Computed values

PBEsol run on HfSi2 (hafnium disilicide) in Cmcm, randomly distributed substitutional Hf on Si sites, 5.9 defects per 100 lattice sites, i.e. 9% of the Si sublattice (remark: many defects may have changed form on relaxing; a cell changed shape, which a film might not allow) finished: root-mean-square displacement of the atoms from their lattice sites = 0.27 Å, largest principal strain against the perfect crystal at equal volume (in any cell, uncertain by up to 2 points) = 3.4 %
PBEsol run on Al3Sc (scandium trialuminide) in Pm-3m, randomly located scandium vacancy defects (V_Sc), 5.8 defects per 100 lattice sites, i.e. 23% of the Sc sublattice finished: root-mean-square displacement of the atoms from their lattice sites = 0.07 Å, largest principal strain against the perfect crystal at equal volume (in any cell, uncertain by up to 2 points) = 0.1 %
PBEsol run on TiN (titanium nitride) in Fm-3m, randomly distributed substitutional Al on Ti sites, 2.9 defects per 100 lattice sites, i.e. 6% of the Ti sublattice finished: root-mean-square displacement of the atoms from their lattice sites = 0.03 Å, largest principal strain against the perfect crystal at equal volume (in any cell, uncertain by up to 2 points) = 0.2 %
PBEsol run on Al2Lu in Fd-3m, antisite disorder, long-range order parameter 0.01, where 1 is ordered and 0 random (remark: the lattice partly rebuilt itself on relaxing; a cell changed shape, which a film might not allow) finished: root-mean-square displacement of the atoms from their lattice sites = 1.3 Å, largest principal strain against the perfect crystal at equal volume (in any cell, uncertain by up to 2 points) = 6.8 %